DFT results

- Y3AuAl2 [P4/mmm]: r2SCAN G 30.5 GPa, modulus of elasticity 80.1 GPa, Poisson's ratio 0.31, density ρ 6.10 g cm⁻³, modulus of hydrostatic compression 71.9 GPa, universal anisotropy 3.7
- Zr3VFe4 [P4/mmm]: r2SCAN G 51.7 GPa, modulus of elasticity 134 GPa, Poisson's ratio 0.29, density ρ 7.21 g cm⁻³, modulus of hydrostatic compression 108 GPa, universal anisotropy 0.46
- Ca4Au5Zn3 [Pm]: r2SCAN G 19.3 GPa, modulus of elasticity 53.0 GPa, Poisson's ratio 0.37, density ρ 8.66 g cm⁻³, modulus of hydrostatic compression 67.2 GPa, universal anisotropy 0.72
- Ag5O2(PO4)2 [P-1]: r2SCAN G 22.8 GPa, modulus of elasticity 60.6 GPa, Poisson's ratio 0.33, density ρ 5.51 g cm⁻³, modulus of hydrostatic compression 41.9 GPa, universal anisotropy 6.0
- Ca3Ir(CN)3 [P63/m]: r2SCAN G 24.4 GPa, modulus of elasticity 65.9 GPa, Poisson's ratio 0.35, density ρ 4.03 g cm⁻³, modulus of hydrostatic compression 72.9 GPa, universal anisotropy 1.0
- CuCoCrF6 [P-31c]: r2SCAN+U G 16.9 GPa, modulus of elasticity 47.1 GPa, Poisson's ratio 0.39, density ρ 4.48 g cm⁻³, modulus of hydrostatic compression 66.1 GPa, universal anisotropy 1.5
- silver(I) sulfate (Ag2SO4) [I-42m]: r2SCAN G 10.9 GPa, modulus of elasticity 30.5 GPa, Poisson's ratio 0.39, density ρ 4.90 g cm⁻³, modulus of hydrostatic compression 35.2 GPa, universal anisotropy 2.6 [expt.: Ag2SO4 (α): density = 5.45 g/cm³ (302.4 K)]
- La4SbSe3 [I4/mmm]: r2SCAN+rVV10 G 36.2 GPa, modulus of elasticity 92.6 GPa, Poisson's ratio 0.28, density ρ 6.35 g cm⁻³, modulus of hydrostatic compression 69.8 GPa, universal anisotropy 2.5
- Sc8NiCu2 [C2/m]: r2SCAN G 35.8 GPa, modulus of elasticity 92.5 GPa, Poisson's ratio 0.29, density ρ 4.10 g cm⁻³, modulus of hydrostatic compression 73.8 GPa, universal anisotropy 0.51
- MnFe2Co3 [P4/mmm]: r2SCAN G 126 GPa, modulus of elasticity 315 GPa, Poisson's ratio 0.25, density ρ 8.25 g cm⁻³, modulus of hydrostatic compression 207 GPa, universal anisotropy 0.35
- ScMnCuSi2 [I-4m2]: r2SCAN G 60.6 GPa, modulus of elasticity 154 GPa, Poisson's ratio 0.27, density ρ 4.84 g cm⁻³, modulus of hydrostatic compression 113 GPa, universal anisotropy 0.03
- MoRh4Ir [Cmmm]: r2SCAN G 168 GPa, modulus of elasticity 424 GPa, Poisson's ratio 0.26, density ρ 13.8 g cm⁻³, modulus of hydrostatic compression 293 GPa, universal anisotropy 0.28
- K2Ac2Ti3O10 [I4/mmm]: r2SCAN G 58.8 GPa, modulus of elasticity 151 GPa, Poisson's ratio 0.28, density ρ 6.02 g cm⁻³, modulus of hydrostatic compression 111 GPa, universal anisotropy 1.1
- NaNp2F9 [Pnma]: r2SCAN G 34.2 GPa, modulus of elasticity 89.6 GPa, Poisson's ratio 0.31, density ρ 6.67 g cm⁻³, modulus of hydrostatic compression 75.8 GPa, universal anisotropy 1.9
- ZrFePt6 [P4/mmm]: r2SCAN G 97.3 GPa, modulus of elasticity 258 GPa, Poisson's ratio 0.32, density ρ 17.7 g cm⁻³, modulus of hydrostatic compression 244 GPa, universal anisotropy 0.43
- PtAlO2 [R-3m]: r2SCAN G 123 GPa, modulus of elasticity 315 GPa, Poisson's ratio 0.28, density ρ 10.2 g cm⁻³, modulus of hydrostatic compression 233 GPa, universal anisotropy 1.4
- Zr5Sb [Cmmm]: r2SCAN G 33.5 GPa, modulus of elasticity 90.5 GPa, Poisson's ratio 0.35, density ρ 7.06 g cm⁻³, modulus of hydrostatic compression 99.8 GPa, universal anisotropy 4.4
- Ba2RhPtBi4 [Amm2]: r2SCAN+rVV10 G 21.7 GPa, modulus of elasticity 57.9 GPa, Poisson's ratio 0.34, density ρ 9.75 g cm⁻³, modulus of hydrostatic compression 58.2 GPa, universal anisotropy 0.09
- Ca4SnS5 [I4/mmm]: r2SCAN G 38.8 GPa, modulus of elasticity 95.9 GPa, Poisson's ratio 0.24, density ρ 3.11 g cm⁻³, modulus of hydrostatic compression 60.7 GPa, universal anisotropy 0.55
- Y8GaSb3Te4 [R-3m]: r2SCAN+rVV10 G 39.4 GPa, modulus of elasticity 97.9 GPa, Poisson's ratio 0.24, density ρ 5.92 g cm⁻³, modulus of hydrostatic compression 63.5 GPa, universal anisotropy 1.0
- Cr2MnC [Cmcm]: r2SCAN G 130 GPa, modulus of elasticity 302 GPa, Poisson's ratio 0.16, density ρ 6.96 g cm⁻³, modulus of hydrostatic compression 144 GPa, universal anisotropy 0.30
- HfFePd6 [P4/mmm]: r2SCAN G 78.6 GPa, modulus of elasticity 207 GPa, Poisson's ratio 0.32, density ρ 12 g cm⁻³, modulus of hydrostatic compression 189 GPa, universal anisotropy 0.75
- zinc-blende aluminium nitride: r2SCAN G 132 GPa, modulus of elasticity 328 GPa, Poisson's ratio 0.24, density ρ 3.26 g cm⁻³, modulus of hydrostatic compression 210 GPa, universal anisotropy 1.3 [expt.: AlN (P63mc): shear modulus = 127 GPa (typical polycrystalline ceramic, density 3.23 g/cm3), Young's modulus = 340 GPa, Poisson's ratio = 0.245 (ceramic, hot pressed, nearly 100% dense); AlN (hexagonal, P63mc): bulk modulus = 207.9 GPa; AlN (wurtzite, P63mc): density = 3.26 g/cm³ (300 K)]
- Ba2Cu3P4 [Ibam]: r2SCAN G 43.2 GPa, modulus of elasticity 108 GPa, Poisson's ratio 0.25, density ρ 5.47 g cm⁻³, modulus of hydrostatic compression 73.4 GPa, universal anisotropy 0.30
- Ti6N5 [C2/m]: r2SCAN G 161 GPa, modulus of elasticity 397 GPa, Poisson's ratio 0.23, density ρ 5.23 g cm⁻³, modulus of hydrostatic compression 247 GPa, universal anisotropy 0.04
- K2NiF4-type barium orthoplumbate: r2SCAN G 47.5 GPa, modulus of elasticity 123 GPa, Poisson's ratio 0.29, density ρ 7.29 g cm⁻³, modulus of hydrostatic compression 96.6 GPa, universal anisotropy 0.18 [expt.: density = 7.34 g/cm³ (tetragonal)]
- Ca4CuIn3 [P4/mmm]: r2SCAN G 21.0 GPa, modulus of elasticity 53.3 GPa, Poisson's ratio 0.27, density ρ 4.41 g cm⁻³, modulus of hydrostatic compression 38.7 GPa, universal anisotropy 2.4
- PrRhZn [Pnma]: r2SCAN G 31.0 GPa, modulus of elasticity 83.9 GPa, Poisson's ratio 0.35, density ρ 8.46 g cm⁻³, modulus of hydrostatic compression 94.7 GPa, universal anisotropy 0.53
- Ca2SeS [P4/nmm]: r2SCAN G 39.3 GPa, modulus of elasticity 95.5 GPa, Poisson's ratio 0.22, density ρ 3.22 g cm⁻³, modulus of hydrostatic compression 56.0 GPa, universal anisotropy 0.26
- ZrTi7N8 [Fm-3m]: r2SCAN G 189 GPa, modulus of elasticity 465 GPa, Poisson's ratio 0.23, density ρ 5.68 g cm⁻³, modulus of hydrostatic compression 290 GPa, universal anisotropy 0.13
- EuHgSn [P6_3mc]: r2SCAN G 29.0 GPa, modulus of elasticity 72.4 GPa, Poisson's ratio 0.25, density ρ 9.43 g cm⁻³, modulus of hydrostatic compression 45.7 GPa, universal anisotropy 0.47
- ZrTaTe4 [P-3m1]: r2SCAN+rVV10 G 22.6 GPa, modulus of elasticity 54.4 GPa, Poisson's ratio 0.21, density ρ 7.51 g cm⁻³, modulus of hydrostatic compression 28.7 GPa, universal anisotropy 1.2